{"compound": "Fr2ZnF5", "space_group": "P4/mmm", "system": "+1% uniaxial strain along [110]", "method": "PET-MAD-S 1.6 (machine-learned potential)", "lowest zone-center optical phonon frequency (negative if imaginary) [cm-1]": 38.09}
{"compound": "trigonal InO6SbTe", "space_group": "P312", "method": "HSE06", "remark": "doubtful: two programs disagree under PBEsol", "computed minimum direct band gap [eV]": 2.365}